DFT results

Task: estimate the r2SCAN+rVV10 and r2SCAN result for Ca2MgSbAs (Cmc2_1) (remark: signs depend on the cell's orientation).
Answer: piezo coefficient d15 2.4 pC/N, piezo coefficient d24 -12.4 pC/N, piezo coefficient d31 3.8 pC/N, piezo coefficient d32 -7.4 pC/N and piezo coefficient d33 2.4 pC/N

Q: What does r²SCAN give for Ta2Ir2GaSb (I-42d) (remark: signs depend on the cell's orientation)?
A: The piezo coefficient d14 is 4.0 pC/N and the piezo coefficient d36 is 4.2 pC/N.

Task: estimate the r2SCAN+U and HSE06 result for LiVP2O7 (P2_1) (remark: signs depend on the cell's orientation).
Answer: piezo coefficient d14 0.7 pC/N, piezo coefficient d16 1.4 pC/N, piezo coefficient d21 1.1 pC/N, piezo coefficient d22 0.9 pC/N, piezo coefficient d23 2.1 pC/N and piezo coefficient d25 2.8 pC/N

Task: estimate the r²SCAN result for Lu(CH3ON)2(HCO2)3 (C2) (remark: signs depend on the cell's orientation).
Answer: piezo coefficient d14 3.9 pC/N, piezo coefficient d16 1.1 pC/N, piezo coefficient d21 -0.5 pC/N, piezo coefficient d22 6.2 pC/N, piezo coefficient d23 -1.2 pC/N and piezo coefficient d25 8.9 pC/N